Calculated properties

Y4CS3 (Cmmm, no. 65) / DFT-r2SCAN / reflectance (450 nm) 21 % / reflectance (550 nm) 21 % / reflectance (633 nm) 18 % / reflectance (650 nm) 22 %
Ni2AlSi (P21) / DFT-r2SCAN / permittivity at 633 nm (ε1) 9.4 / permittivity at 633 nm (ε2) 23
Y11In6Ge4 (I4/mmm, no. 139) / DFT-r2SCAN / states at the Fermi level per eV per atom of its element (Y 4d) 0.44 / states at the Fermi level per eV per atom of its element (In 5s) 0.019 / states at the Fermi level per eV per atom of its element (In 5p) 0.39 / states at the Fermi level per eV per atom of its element (Ge 4s) 0.003 / states at the Fermi level per eV per atom of its element (Ge 4p) 0.14
Sr3PdP4 (Immm) / DFT-r2SCAN / shear modulus 30.8 GPa / Young's modulus 79.3 GPa / Poisson ratio 0.29 / density 4.16 g/cm³ / hydrostatic bulk modulus 61.2 GPa / universal anisotropy index 0.52
TiPd9In2 (P4/mmm) / DFT-r2SCAN / wavelength (dip in reflectance) 430 nm / reflectance (dip in reflectance) 58 %
V6FeAl (Pm-3, no. 200) / DFT-r2SCAN / mean spins with what they induce (V) 0.35 μB / mean spins with what they induce (Fe) 1.46 μB
V4W3Ru (Pmmm, no. 47) / DFT-r2SCAN / width of hyperbolic range 0.00 eV / mean interband ε2 from 800 to 2500 nm 44
Pt5Se4 (P2_1/c, no. 14) / DFT-HSE06 / calculated band gap 0.00 eV